Calculated properties

| Crystal | Symmetry | Case | Method | Remark | Result |
|---|---|---|---|---|---|
| rhombohedral nickel metasilicate | R-3, rhombohedral | -2.25% uniaxial strain along [0001], other dimensions held | PBEsol | - | largest atomic spin magnetic moment 1.569 Bohr magnetons; strain energy per atom 5.178 meV per atom; stress along the uniaxial loading direction (positive for tension) -8.622 GPa |
| monoclinic K4H2ClBr | P2/m, monoclinic | at 4 GPa | r²SCAN | without LO-TO splitting | ω_max(Γ) 781 cm-1 |